Calculated properties

- yttrium platinum phosphide YPt3P (space group #107): r2SCAN C11 242 GPa, C12 159 GPa, C13 138 GPa, C33 306 GPa, C44 66.8 GPa, C66 90.1 GPa
- C10H8ClCuN2S (space group #2): r2SCAN+rVV10 C45 2.4 GPa, C46 0.4 GPa, C56 -0.3 GPa